H interstitial defect in a low-density amorphous InGaZnO$_{4}$ network (4.75 g cm⁻³) (model 7 (168 atoms/cell)) was studied in HISS + transition-state theory with r²SCAN prefactors (remark: a learned potential made the glass; the activation energy is too high, to judge by measurements), where its diffusion activation energy of the defect (charge state +1, 100–400 °C) equals 1.40 eV and its log D$_{0}$ (base 10, D$_{0}$ in cm²/s) from the Arrhenius relation D = D$_{0}$ exp(-E$_{a}$/kT), q = +1, 100 to 400 °C equals -2.0.

N incorporated on the O sublattice adjacent to Sc incorporated on the Hf sublattice in HfZrO$_{4}$ [Pc, monoclinic] (polar orthorhombic phase, Hf and Zr in alternate (001) planes, charge +2, on the O site with 2 Hf at 2.04 to 2.13 Å and 1 Zr at 2.17 Å, atom: N with 2 O at 1.47 Å, 1 Sc at 2.09 Å and 1 Hf at 2.26 Å, part of the defect) was studied in HSE06 ΔSCF on r²SCAN geometries (remark: such values missed their lab check), where its N 1s binding energy minus that of nitrogen substituting for oxygen in charge state -1 equals 5.82 eV.

Be on Al's site next to C on N's site in wurtzite AlN [P63mc] (charge +1, spin 1/2, about Cs symmetry, nucleus: Al with 4 N at 1.88 to 1.90 Å, 4.93 Å from the atom with the most spin, mean of 2 alike) was studied in HSE06 (remark: this charge is never the stable one; the isotropic part lacks core polarization), where its smallest-magnitude principal value of the ²⁷Al hyperfine tensor equals 6.09 MHz, its intermediate-magnitude principal component of A(²⁷Al) equals 6.10 MHz and its ²⁷Al principal hyperfine constant A$_{ii}$ (largest in magnitude) equals 9.37 MHz.

Within r2SCAN, N at the coincidence-site interface joining Cu(001) to TiN(001) (solute coverage 1 atom per 0.83 nm², 13:9 coincidence cell, 33.7° rotation, TiN strained 1.5% and 1.5%) (remark: this method missed its lab check; an idealized interface, with no sites tried inside the TiN) is found to have a change in ideal work of separation per segregant atom, Rice-Wang thermodynamic model, segregant on the Cu fracture surface (negative if embrittling) of -0.48 eV and a work of separation with solute minus that without, per area (solute on the Cu side of the fracture) of -0.09 J m⁻².